rev-vdW-DF2//r2SCAN+rVV10 predicts that an inhibitor layer of pivalic acid (bound by tBuCOOH → C5H9O2* + ½ H2) on bare Cu(111) (1.48 nm² cell) (remark: r2SCAN+rVV10 missed its lab check on layers' densities and losses) has a differential reaction energy per molecule between coverages of 0 and 0.7 nm⁻² of -0.63 eV, a differential reaction energy per molecule between coverages of 0.7 and 1.3 nm⁻² of -0.68 eV, a differential reaction energy per molecule between coverages of 1.3 and 2 nm⁻² of -0.76 eV, a differential reaction energy per molecule between coverages of 2 and 2.7 nm⁻² of -0.87 eV, a differential reaction energy per molecule between coverages of 2.7 and 3.4 nm⁻² of -0.37 eV and a differential reaction energy per molecule between coverages of 3.4 and 4 nm⁻² of 0.77 eV.
rev-vdW-DF2//r2SCAN+rVV10 gives an inhibitor layer of isopropanol (bound by iPrOH → C3H7O* + ½ H2) on clean tungsten (110) surface (A = 1.48 nm² per cell) (remark: r2SCAN+rVV10 missed its lab check on layers' densities and losses) a differential reaction energy per molecule between coverages of 0 and 0.7 nm⁻² of -1.75 eV, a differential reaction energy per molecule between coverages of 0.7 and 1.3 nm⁻² of -1.78 eV, a differential reaction energy per molecule between coverages of 1.3 and 2 nm⁻² of -1.76 eV, a differential reaction energy per molecule between coverages of 2 and 2.7 nm⁻² of -1.67 eV, a differential reaction energy per molecule between coverages of 2.7 and 3.4 nm⁻² of -1.40 eV and a differential reaction energy per molecule between coverages of 3.4 and 4 nm⁻² of -0.97 eV.
BEEF-vdW on rev-vdW-DF2 geometries gives an ordered monolayer of the thiol C11H25NS (R-SH → RS* + H*, R = 11-aminoundecyl, H* on a surface anion) on bare monoclinic HfO2(-111) (remark: not checked against measurements; a small difference, which magnifies errors; at one density or more, protons moved, so the layer isn't quite the equation's product) a reaction energy per additional molecule as coverage goes from 2.29 to 4.58 nm⁻² (negative if favourable) of -0.8 eV.
HSE06-D3(BJ)//r2SCAN+rVV10 gives an inhibitor layer of ethanol (bound by EtOH + OH* → C2H5O* + H2O) on amorphous Al2O3 with 7.2 OH per nm² (1.11 nm² cell) (remark: r2SCAN+rVV10 missed its lab check on layers' densities and losses; one patch of a glass that a learned potential made; the slab has a lower form) a differential reaction energy per molecule between coverages of 5.4 and 6.3 nm⁻² of 0.45 eV.
HSE06-D3(BJ)//r2SCAN+rVV10 predicts that an inhibitor layer of (dimethylamino)trimethylsilane (bound by SiMe3(NMe2) + H* → SiC3H9* + C2H7N) on α-cristobalite SiO2(101) with 4.9 single silanols per nm² (1.63 nm² cell) (remark: r2SCAN+rVV10 missed its lab check on layers' densities and losses) has a differential reaction energy per molecule between coverages of 0 and 0.6 nm⁻² of -1.10 eV, a differential reaction energy per molecule between coverages of 0.6 and 1.2 nm⁻² of -1.09 eV, a differential reaction energy per molecule between coverages of 1.2 and 1.8 nm⁻² of -1.02 eV, a differential reaction energy per molecule between coverages of 1.8 and 2.5 nm⁻² of -1.03 eV and a differential reaction energy per molecule between coverages of 2.5 and 3.1 nm⁻² of -0.30 eV.